First-principles data

| compound | space group | case | functional | result |
|---|---|---|---|---|
| Ti6C2O | P42/mnm | (001) surface, 9.2 Å film | r2SCAN+D3(BJ)-ATM | density of states within about 0.2 eV of the Fermi energy 0.777 states/eV per atom |
| rhombohedral Ge1 I2 La2 | #166 | 2D form, 3 layers | PET-MAD-S 1.6+D3(BJ) (machine-learned potential) | energy of cleavage 0.20 J m⁻² |
| cubic Al2 O1 Ti6 | #225 | - | HSE06 hybrid DFT | calculated maximum gap around the Fermi energy 0.304 eV; calculated energy gap between occupied and unoccupied states 0.304 eV |
| trigonal ordered Mg0.25Cd0.25Hg0.5Se | #156 | neutral O interstitial, 32-atom cell | r2SCAN meta-GGA | largest host-atom relaxation distance 0.823 angstrom |
| Pd3Ni3Ge2Si | P-62m | (10-10) surface, 16.1 Å film | r2SCAN meta-GGA | avg. NN distance rNN 2.365 angstrom; film thickness (nucleus to nucleus) 14.59 angstrom; shortest nearest-neighbor distance 2.285 angstrom |
| tetragonal Ir3 Rh5 (110) surface | #123 | 5.7 Å film | HSE06 hybrid DFT | work function φ 5.11 eV |
| orthorhombic ordered ZnSe0.25Te0.75 | #25 | neutral Te-site vacancy (site 1 of 2), 32-atom cell | HSE06 hybrid DFT | calculated maximum gap around the Fermi energy 2.123 eV; calculated energy gap between occupied and unoccupied states 2.123 eV |
| tetragonal Au1 Mg2 Sn1 | #123 | - | HSE06 hybrid DFT | density of states within about 0.4 eV of the Fermi energy 0.287 states/eV per atom |